crystal, system, method, remark, nuclear quadrupole coupling constant C_Q of ¹⁷O [MHz], asymmetry parameter η of the electric field gradient tensor
amorphous InGaZnO4 cooled from the melt at 270 K/ps, "O atom (neighbours Zn at 1.92 Å (which has 4 O), Zn at 2.03 Å (4 O), In at 2.09 Å (6 O), In at 2.28 Å (6 O); 1.77 Å from the defect) at an O vacancy (charge +2; the missing O was bonded to 1 In, 1 Ga and 2 Zn; nearest metals Zn at 1.6 Å, In at 2.3 Å, Zn at 2.3 Å, Ga at 2.7 Å and In at 3.4 Å)", HSE06 on r2SCAN geometries, "such values missed their lab check; a learned potential made the glass; the sign means little, as η is near 1", -2.06, 0.90